r2SCAN on r2SCAN+rVV10 geometries gives a surface Si atom (bonded to 3 Si, and to C of the adsorbate; 1.8 Å below the adsorbate-free surface's top heavy atom) beside reacted 3-hexyne (turned into C6H10Cl (with Cl from the slab, on Si)) on Si(100)-(2×1), with one Cl on each dimer atom (coverage 0.85 per nm²) (remark: other products may be lower) a Bader effective charge of silicon in the ground state of 0.87 e and a Q_Bader of Si (final state, incl. core-hole charge) of -0.55 e. r2SCAN on r2SCAN+rVV10 geometries predicts that a Si atom (in C2H6NSi; bonded to H, N and C, and to O of the surface) of the adsorbed product of the step O-SiH(NMe2)2* → O-SiH(NMeCH2)* + HNMe2 (earlier: SiH(NMe2)3 binds at O-H and loses NMe2 as HNMe2) on (101) face of alpha-cristobalite SiO₂ carrying 4.9 hydroxyls per square nanometre as single silanols (coverage = 0.61/nm2) (remark: the product may have lower forms) has a Bader effective charge of silicon in the ground state of 2.86 e, a Q_Bader of Si (final state, incl. core-hole charge) of 2.47 e and a Bader electrons gained by the adsorbate upon core-hole creation (overestimates the charge transfer) of 0.25. r2SCAN on r2SCAN+rVV10 geometries predicts that a surface Si atom (bonded to 3 N, and to O of the adsorbate; 1.6 Å below the adsorbate-free surface's top heavy atom) beside adsorbed atomic O on bare (0001) face of beta-Si₃N₄ (coverage = 0.67/nm2) (remark: the surface is metastable, as it has a lower form; a bond of the surface opens) has a Bader effective charge of silicon in the ground state of 3.11 e and a Q_Bader of Si (final state, incl. core-hole charge) of 3.11 e.